Computed values

Within r²SCAN, the hcp Re twin boundary with twin plane (314̄1) is found to have a nearest-neighbour Re–Re spacing (minimum) of 2.45 angstrom.